Simulation summary

ferrite (Fe), (111) face, 5.7 Å thick film
functional: DFT-PBE
surface energy: 2.77 J/m²
measured: Fe (Im-3m): mean surface energy 2.1 J/m² (generally measured just below the melting point)

tetragonal Pb<sub>2</sub>SnS<sub>3</sub>(110) (space group #139), 6.0 Å thick film
functional: SevenNet-l3i5 (machine-learned potential)
surface energy: 0.07 J/m²

tetragonal ordered Ta<sub>0.5</sub>Nb<sub>0.5</sub>Ru(110) (space group #123), 8.6 Å thick film
functional: PET-MAD-S 1.6 (machine-learned potential)
surface energy: 2.63 J/m²

CoNiSi4 (space group C2/m), (001) surface, 19.2 Å film
functional: WC
remark: doubtful: it includes the strain energy of another functional's geometry
surface energy: 2.05 J/m²

rhombohedral B<sub>2</sub>NP(11-20) (space group #160), 13.0 Å thick film
functional: PET-OMat-S (machine-learned potential)
surface energy: 0.30 J/m²

β-AlLi(110), 6.7 Å thick film
functional: DFT-PBE
surface energy: 0.74 J/m²

Nb2Se3 (space group P21/m), (010) surface, 6.9 Å film
functional: DFT-r2SCAN
remark: doubtful: it includes the strain energy of another functional's geometry
surface energy: 0.81 J/m²

GeSiC2 (space group R3m), (11-20) surface, 4.7 Å film
functional: AM05
remark: doubtful: it includes the strain energy of another functional's geometry
surface energy: 2.05 J/m²

tetragonal Zr<sub>2</sub>N(100) (space group #136), 13.4 Å thick film
functional: DFT-r2SCAN
surface energy: 2.54 J/m²

W(111), 6.4 Å thick film
functional: DFT-r2SCAN
remark: doubtful: it includes the strain energy of another functional's geometry
surface energy: 3.92 J/m²
measured: W (Im-3m): mean surface energy 2.8 J/m² (crystal-vapor)

rhombohedral ordered SnS<sub>0.5</sub>Se<sub>0.5</sub>(11-20) (space group #166), 10.5 Å thick film
functional: DFT (LDA)
remark: doubtful: it includes the strain energy of another functional's geometry
surface energy: 0.56 J/m²

tetragonal PbF<sub>2</sub>(001) (space group #92), 8.0 Å thick film
functional: optB86b-vdW
remark: doubtful: it includes the strain energy of another functional's geometry
surface energy: 0.43 J/m²

rhombohedral Bi(11-20) (space group #166), 11.5 Å thick film
functional: DFT-PBE
surface energy: 0.36 J/m²
measured: Bi (phase not stated): mean surface energy 0.55 J/m² (523 K)

pyrite-type PdF<sub>2</sub>(001), 5.3 Å thick film
functional: DFT-r2SCAN
remark: doubtful: it includes the strain energy of another functional's geometry
surface energy: -0.15 J/m²

GaAl2AsSb2 (space group Imm2), (100) surface, 6.4 Å film
functional: MACE-MPA-0 (machine-learned potential)
surface energy: 0.48 J/m²

orthorhombic WGeSi(100) (space group #65), 4.7 Å thick film
functional: DFT-PBE
surface energy: 1.75 J/m²

monoclinic ordered Sn<sub>0.25</sub>Ge<sub>0.75</sub>Te(010) (space group #8), 6.3 Å thick film
functional: MS2
remark: doubtful: it includes the strain energy of another functional's geometry
surface energy: 0.43 J/m²

monteponite (CdO), (110) face, 5.0 Å thick film
functional: MACE-MPA-0 (machine-learned potential)
surface energy: 1.16 J/m²
measured: CdO (Fm-3m): mean surface energy 0.5 J/m² (rough surface enthalpy from heat of dissolution of powder, heat of solution calorimetry)

CsCl-type AgSc(110), 7.3 Å thick film
functional: MACE-MPA-0 (machine-learned potential)
surface energy: 1.08 J/m²

tetragonal ordered Hf<sub>0.5</sub>Ti<sub>0.5</sub>N(110) (space group #123), 4.4 Å thick film
functional: PET-MAD-S 1.6 (machine-learned potential)
surface energy: 1.49 J/m²

rhombohedral Zn<sub>5</sub>SSe<sub>2</sub>Te<sub>2</sub>(11-20) (space group #160), 4.1 Å thick film
functional: SevenNet-0 (machine-learned potential)
surface energy: 0.17 J/m²

monoclinic ordered Ga<sub>0.8</sub>Al<sub>0.2</sub>As(010) (space group #8), 4.1 Å thick film
functional: DFT-PBE
surface energy: 0.47 J/m²

rhombohedral SnPb<sub>4</sub>Se<sub>5</sub>(010) (space group #166), 4.3 Å thick film
functional: LAK
remark: doubtful: it includes the strain energy of another functional's geometry
surface energy: 0.15 J/m²

AlB2 (space group P6/mmm), (11-20) surface, 4.5 Å film
functional: DFT-PBEsol
surface energy: 2.46 J/m²